{"formula": "Mg₃V₂O₅", "sg": "Immm", "xc": "r²SCAN+U", "E_form [eV/atom]": -2.68}
{"formula": "Ti₄NbN₄", "sg": "I4/m", "xc": "r2SCAN", "compression modulus [GPa]": 264}
{"formula": "Tl₃Ba₃HfIrTa₄O₁₈", "sg": "P3̄m1", "xc": "r2SCAN", "rigidity modulus [GPa]": 106, "modulus of elasticity in tension [GPa]": 267}
{"formula": "RhRu₂O₆", "sg": "C2/m", "xc": "r2SCAN", "calculated density [g/cm3]": 7.10, "energy relative to the most stable decomposition products [meV atom⁻¹]": 0}
{"formula": "Nb₅N₂", "sg": "C2/c", "xc": "r2SCAN", "net magnetization [Bohr magnetons per atom]": 0.00}
{"formula": "Ti₆Ge", "sg": "P6₃/m", "xc": "r2SCAN", "calculated density [g/cm3]": 5.15, "energy relative to the most stable decomposition products [meV atom⁻¹]": 70, "cohesion energy [eV/atom]": 4.79, "total density of states (TDOS) at EF [per eV per atom]": 0.77}
{"formula": "MnWN₂", "sg": "P6₃/mmc", "xc": "r2SCAN", "E_form [eV/atom]": -0.63}
{"formula": "Si₂BAs", "sg": "P4̄", "xc": "r2SCAN", "calculated density [g/cm3]": 3.63, "energy relative to the most stable decomposition products [meV atom⁻¹]": 29, "total density of states (TDOS) at EF [per eV per atom]": 0.02}
{"formula": "MgSc₂WTe₆", "sg": "P1", "xc": "r²SCAN+rVV10", "volume per atom [Å^3/atom]": 28.7}
{"formula": "CrXeF₆", "sg": "P2₁/c", "xc": "HSE06", "computed bandgap [eV]": 3.46}
{"formula": "La₁₄Cr₁₄O₃₉", "sg": "C2", "xc": "r²SCAN+U", "calculated density [g/cm3]": 6.67, "energy relative to the most stable decomposition products [meV atom⁻¹]": 48}
{"formula": "Li₂SrF₄", "sg": "I4̄", "xc": "r²SCAN+rVV10", "net magnetization [Bohr magnetons per atom]": 0.00}